Computed values

Within RPBE//r2SCAN+rVV10, the reaction Zr* + 4 F* + CH4(g) → Zr vacancy + ZrF3(CH3)(g) + HF(g) at a top Zr atom (originally bonded to 6 F; already out on the surface, 6.4 Å from its lattice site) on fluorinated monoclinic ZrO2(-111), with 18.0 F per nm² (in a rebuilt form of the surface, 1.33 nm² cell) (remark: r2SCAN+rVV10 missed its lab check on which materials etch; the surface has many rebuilt forms, and lower ones may exist; the surface is metastable, as it has a lower form) is found to have an energy of the overall reaction per atom removed of 3.22 eV.

OH on As's site in free-standing monolayer arsenene (buckled honeycomb) was studied in dielectric-dependent range-separated hybrid r2SCAN, where its stable charge state at midgap Fermi level equals 0.00 e, its maximum stable defect charge q_max equals 1 e and its minimum stable defect charge q_min equals -1 e.

an intermediate of the gas-phase ligand exchange NbHCl4 + BH3 → NbH2Cl3 + BH2Cl (singlet, with both the old and the new bonds) was studied in ωB97X-D3(BJ), where its B-Cl bond distance (bond that forms during the reaction) equals 1.88 Å and its MBO of the B–Cl bond that forms in the reaction equals 0.89.

Within RPBE//rev-vdW-DF2, Si3H8(a) → SiH3SiHSiH3(a) + H(a) on Si-terminated t-MoSi2(112) predosed to a coverage of 5.6 I atoms/nm² (A = 1.24 nm²) (remark: not checked against measurements; the surface itself rearranges; the layer rearranges into a higher form than its reference, and a lower one may exist; the search may have missed a lower arrangement of the layer) is found to have a reaction energy with each species adsorbed separately of 0.94 eV.

Within r2SCAN meta-GGA, Cu on Ga's site next to Si on Ga's site in zinc-blende GaAs (F-43m) (charge -1, Cs symmetry, local vibrational mode: the 3rd highest of 3) is found to have an isotopic shift Δν in the harmonic approximation (³⁰Si relative to ²⁸Si at the Si atom of the defect) of -9.9 cm^-1.

A P_Ga center in zinc-blende GaP (N↑ − N↓ equivalent to 1 μB at q = +1 and 0 μB at q = 0) was studied in r2SCAN meta-GGA (remark: one vibration describes it poorly; such barriers missed their lab check, and real ones can be far lower), where its E_b,p (classical, CC diagram, q = 0 before capture) equals 0.06 eV.

Within r2SCAN+rVV10, the reaction PH2* → PH* + H* (decomposition of an adsorbed fragment; the group's H moves to a surface Ge atom that is two bonds from its site, and its P atom bonds to a surface Ge atom that is two bonds from its site) at the two atoms of one dimer (Ge-PH2 and Ge-H) on otherwise clean Ge(001)-2×1 with in-plane strain ε∥ = −3.0% (surface supercell of 2.41 nm²) is found to have a zero-point correction to the activation barrier of -0.13 eV and a ZPE correction to the reaction energy of -0.02 eV.

Within optB88-vdW on rev-vdW-DF2 geometries, an ordered monolayer of the sulfonic acid C8H18O3S (R-SO3H → RSO3* + ½ H2, R = octyl) on Ni(111) (clean surface) (molecular coverage 4.81 nm⁻², 1 per periodic cell) (remark: not checked against measurements; noisy by about 0.05 eV) is found to have a substrate workfunction (WF) before SAM deposition of 5.38 eV.

Within r2SCAN with HSE06 band edges, a Mn_W center in WO3 (P2_1/c) (using elemental reference phases for the atomic chemical potentials) (remark: not checked against measurements) is found to have a formation energy for E_F in the middle of the band gap of 5.24 eV and a most stable charge state with the Fermi level at midgap of -2 e.

Within TASK, O_i point defect near the interface of a-ZrO2 on a-Al2O3 (distance to interface 2 = 3.2 Å, in a-ZrO2, CN(O) = 2 at q = +2, CN(Zr) = 3 at q = -2) (remark: one site in one model; the defect moves or rebonds away from this site; its depth differs with its charge; the same calculation in HSE06 missed its lab check) is found to have a U_eff (q = 0) of 1.09 eV and a U_eff (q = -1) of -0.17 eV.

Within r2SCAN-D4/SMD//B3LYP-D4, the two-HF pathway for Si–N cleavage of the silicon nitride model cluster SiH(OH)2-NHSiH3 in water (3 additional explicit water molecules, 1 M preassociated etchant, associative pathway) (remark: this method missed its lab check; ωB97M-V's Si-N barriers are far below those from measured etch rates) is found to have a Gibbs energy of activation at 25 °C taken as the largest increase from the reactants or any preceding minimum of 42.2 kJ mol⁻¹ and a lg(k/s⁻¹) per bond from Eyring theory at 25 °C and c(preassociated etchant) = 1 mol/L of 5.4.

Within DD-RSH-CAM, a B_Se center in As2Se3 (C2/m) (at the 4i position with 3 As nearest neighbours at 2.64 Å on average) (remark: a charge may not be stable; a lower state may be missing; a further charge may be stable; this method missed its lab check) is found to have a most positive thermodynamically stable charge state of 3 e and a lowest stable charge state q of -3 e.

Within r2SCAN meta-GGA, a recoiling O atom in Si2N2O (sinoite structure, axes c < b < a, bonded to 2 Si, 200-atom cell at 0 K, kicked about 3° off the line of one of its bonds, towards that neighbour, 3° from pointing at a bonded neighbour, 84° from the c axis, on a line that passes 0.1 Å from the Si atom 1.6 Å ahead, one trajectory after a recoil of 51.4 eV) (remark: not checked against measurements; the pseudopotentials are a few % off in the closest collision) is found to have an excess potential energy ΔE_pot over the pristine lattice at the trajectory's highest-energy snapshot of 40.14 eV.

An O atom (of a hydroxyl; neighbours Ga at 1.89 Å (which has 4 O), Ga at 1.90 Å (4 O); H at 1.018 Å; 1.02 Å from the defect) at interstitial H (charge +1; as a hydroxyl; nearest metals Ga at 2.3 Å, Ga at 2.5 Å, Ga at 2.6 Å, Ga at 3.0 Å and Ga at 3.2 Å) in amorphous In-Ga-O with In:Ga = 1:5 was studied in r2SCAN with a full core hole (remark: such values missed their lab check; a learned potential made the glass), where its O K-edge absorption onset shift relative to the same atom without the defect equals 2.52 eV and its O K-edge absorption centroid shift relative to the same atom without the defect equals 1.45 eV.

H segregated at the Σ5 (210)[001] symmetric tilt grain boundary in fcc Ag (best interstitial site found, one segregated atom per 0.75 nm² of boundary plane) was studied in r2SCAN meta-GGA (remark: this method missed its lab check), where its segregation energy relative to an interstitial site in bulk Ag (negative = favorable segregation) equals -0.14 eV.

Within r2SCAN+rVV10, the etch step *AlF + *O + HF(g) + HF(g) → *AlF-F + *O-H + HF(g) (HF splitting its H-F bond over AlF and O, with a second HF as the proton's relay) on Al2O3 (amorphous, F coverage 7.2 nm⁻²) (at a site with one Al, initially bonded to F at 1.78 Å and to O at 1.80, 1.88, 1.88 and 1.88 Å, 1.11 nm² cell) (remark: not checked against measurements; one patch of a glass that a learned potential made; one site of one small amorphous model; the surface is metastable, as it has a lower form) is found to have a total adsorption energy of the two co-adsorbed reactants (negative for exothermic adsorption) of -2.21 eV, an energy of the separated products relative to the separated reactants of -1.09 eV and a reaction energy before product desorption (relative to isolated reactants) of -2.01 eV.

the gas-phase protolysis Ru(Me-amd)2(CO)2 + HCl → Ru(Me-amd)Cl(CO)2 + HMe-amd (HMe-amd: N,N'-dimethylacetamidine, Me-amd: N,N'-dimethylacetamidinate) was studied in ωB97X-D3(BJ) (ωB97X-V for some structures), where its ΔS_rxn at 298 K and 1 bar equals 54.2 J/(mol K) and its ΔZPVE from reactants to products equals 12.0 kJ mol⁻¹.

An O atom (neighbours Ga at 1.85 Å (which has 4 O), Ga at 1.96 Å (4 O), Zn at 2.01 Å (4 O), Ga at 2.25 Å (5 O); 3.12 Å from the defect) at an O vacancy (charge +2; the missing O was bonded to 1 Ga and 2 Zn; nearest metals Ga at 2.3 Å, Zn at 2.9 Å, Ga at 2.9 Å, Zn at 2.9 Å and Ga at 3.3 Å) in amorphous Ga-Zn-O with Ga:Zn = 5:1 (1 eV broadening applied, energy calibrant: measured ZnO peak) was studied in r2SCAN with a full core hole (remark: such values missed their lab check; a learned potential made the glass), where its rising-edge energy at 0.25 Mb in the O K-edge absorption spectrum equals 532.85 eV, its centroid energy of the O K-edge absorption spectrum between 528 and 548 eV equals 538.93 eV, its position of the 1st of 4 absorption peaks at the O K edge equals 534.8 eV, its energy position of oxygen K-edge XANES peak 2 of 4 equals 538.7 eV, its hν at O K-edge XAS peak 3 of 4 equals 541.2 eV and its O K-edge XAS peak position (4th of 4 peaks) equals 544.6 eV.

An O atom (bonded to 3 In; 3.37 Å from the defect) at an O vacancy (charge 0; the missing O was bonded to 2 In and 2 Zn; nearest metals In at 1.6 Å, Zn at 1.9 Å, In at 2.2 Å, Zn at 2.7 Å and In at 3.8 Å) in amorphous In-Zn oxide (In:Zn = 5:1) was studied in r2SCAN meta-GGA (remark: such values missed their lab check; a learned potential made the glass; it may ionize in a larger cell), where its C_Q (e²qQ/h) of ¹⁷O equals 5.27 MHz and its asymmetry η_Q of the quadrupole coupling tensor equals 0.60.

Within harmonic transition-state theory on r2SCAN+rVV10//rev-vdW-DF2, the reaction Ti(CH3)Cl3* → Ti(CH3)Cl2* + Cl* on Si-terminated C54-TiSi2(111) precovered with 8.8 CH3 per nm² (1.36 nm² cell) (remark: the same calculation in rev-vdW-DF2 missed its lab check on clean surfaces' barriers; the barrier may be too high, as the path starts above the reactants' lowest state; the surface itself rearranges; the layer rearranges into a higher form than its reference, and a lower one may exist; may include a further rebuilding of the surface; may be too fast, as any rise to the separated fragments isn't counted) is found to have a log10 of the reactive uptake coefficient at 300 °C, excluding site blocking by the layer of -19.2.

Within rev-vdW-DF2, CH3CH2I on PF3-precovered Ir(111) (2.9 PF3/nm²) (A = 1.03 nm²) is found to have a minimum bond length from adsorbed-species iodine to surface iridium of 2.66 Å, a carbon–hydrogen bond length in the adsorbate of 1.10 Å, a r(C–C) within the adsorbate of 1.51 Å and a carbon–iodine bond length in the adsorbate of 2.21 Å.

the reaction SiH2Br* → SiHBr* + H* on Si-terminated HfSi(210) (axes b < c < a) was studied in rev-vdW-DF2 (remark: this method missed its lab check), where its transition-state energy relative to the adsorbed reactant equals 0.37 eV.

Within HSE06-D3(BJ)//r2SCAN+rVV10, the reaction SiH2Br2(g) → SiH2Br* + Br* (dissociative adsorption) at neighbouring atoms of two dimers in one row (bare Si and bare Si) on otherwise H-saturated Si(001)(2×1) (surface supercell of 2.36 nm²) (remark: not checked against measurements) is found to have an adsorption energy prior to reaction, negative for binding of -0.68 eV and a reaction energy relative to the separated reactants of -2.89 eV.

Within r2SCAN+rVV10//rev-vdW-DF2, the HCOOH* → CHOH* + O* step on ruthenium(0001) carrying 1.9 preadsorbed 1,3-cyclohexadiene (chd) molecules per nm² (1.59 nm² cell, chd: 1,3-cyclohexadiene) (remark: not checked against measurements; an adsorbed state may be short-lived) is found to have a reaction energy with each species adsorbed separately of -0.90 eV.

Within ωB97M-V/SMD//B3LYP-D4, the WO2(OH)-NHWO2OH + HF reaction in water (W–N cleavage, cluster model of an oxidized W nitride surface) (3 added explicit waters, c(etchant) = 1 mol/L, via initial addition of the new group to the metal) (remark: this method missed its lab check; includes the metal's uptake of water; the metal may hold too few waters; forms with a further bridge, which can be much lower, were left out) is found to have a Gibbs free energy of association of the separated reactants into the reactant complex at 25 °C of -33.4 kJ mol⁻¹, a free energy of the W–F bond-forming transition state TS1 relative to the isolated reactants at 25 °C of -25.4 kJ mol⁻¹, a Gibbs free energy of the intermediate (bond intact, new non-water ligand on the metal) relative to the separated reactants at 25 °C of -27.4 kJ mol⁻¹ and a product-complex free energy at 25 °C, referenced to the free reactants of -118.3 kJ mol⁻¹.

Within LAK on r2SCAN geometries, an In atom (bonded to 5 O; to 6 O without the defect; 2.41 Å from the defect) at an O vacancy (charge 0; the missing O was bonded to 2 In, 1 Ga and 1 Zn; nearest metals Zn at 1.7 Å, Ga at 2.0 Å, In at 2.4 Å, In at 2.6 Å and Ga at 3.2 Å) in amorphous In-Ga-Zn oxide (In:Ga:Zn = 4:1:1) (remark: such values missed their lab check, which had only other elements; a learned potential made the glass) is found to have a nuclear quadrupole interaction constant C_Q(¹¹⁵In) of -158 MHz.

the gas-phase dissociative electron attachment e⁻ + TaEtCl4 → TaEtCl3 + Cl⁻ was studied in CCSD(T)//ωB97X-D3(BJ) (remark: not checked against measurements), where its thermodynamic threshold energy at 0 K equals 0.34 eV.

Within r2SCAN on HSE06 geometries, an Ir_Zr center in m-ZrO2 (charge +2, spin 3/2, about C1 symmetry, nucleus: Zr with 7 O at 2.04 to 2.25 Å, 3.23 Å from the atom with the most spin) (remark: hardly checked against measurements for such a metal; the isotropic part lacks core polarization; in a test radical the isotropic part was over 25% off the all-electron value) is found to have an axial hyperfine parameter b of ⁹¹Zr (defined by A∥ = a + 2b) of -1.07 MHz.

Within HSE06 on r2SCAN geometries, a Zn atom (bonded to 4 O; 3.22 Å from the defect) at an O vacancy with one H 2.2 Å away (charge -1; as H on metal; the missing O was bonded to 1 In and 3 Zn; the metals nearest to the vacant site are Zn at 1.6 Å, In at 1.9 Å, Zn at 2.1 Å, Zn at 2.2 Å and Zn at 3.2 Å) in amorphous In-Zn-O with In:Zn = 1:3 (remark: such values missed their lab check; a learned potential made the glass; the structure isn't a minimum in HSE06; it may ionize in a larger cell; metals trap two of the electrons, and in HSE06 such forms are almost never as stable as charge +1) is found to have an electric quadrupole interaction constant C_Q(⁶⁷Zn) of 24.0 MHz.

Within PBEsol on r2SCAN+rVV10 geometries, the 8-formula-unit perovskite CaTiO3 cell containing 1 W in place of Ti and 1 vacant Ca site (lowest-energy config. found, stress = 0, SG P1, pseudocubic a ≤ b ≤ c) (remark: this method missed its lab check) is found to have an ion-clamped dielectric constant in the a direction of 6.20, an electronic dielectric constant ε_∞ along b of 6.10 and an optical-frequency dielectric constant for E ∥ c of 6.20.

one Cs atom on free-standing monolayer 1H-MoSe2 with a vacancy of one Mo and all its six Se neighbours was studied in rev-vdW-DF2 on r2SCAN+rVV10 geometries (remark: not checked against measurements; the empty opening is metastable; leaving the opening costs more), where its penetration barrier through the sheet from the landing site equals 1.16 eV.

A surface O atom (bonded to Ga, and to Si of the adsorbate; 0.4 Å below the adsorbate-free surface's top heavy atom; one of 2 alike) beside the adsorbed product of the step O-H* + O-SiCl3* → (O)2SiCl2* + HCl (earlier: SiCl4 binds at O-H and loses Cl as HCl) on amorphous InGaZnO4 with 6.9 OH per nm² (coverage 0.86 per nm²) was studied in r2SCAN on r2SCAN+rVV10 geometries (remark: one small patch, and a learned potential made the glass; the surface is metastable, as it has a lower form; the product may have lower forms), where its ground-state QTAIM charge of O equals -1.48 e, its final-state partial charge on O from Bader analysis, including the charge of the core hole equals -0.84 e and its highest minus lowest initial-state O 1s core-level shift (CLS) among like atoms equals 0.11 eV.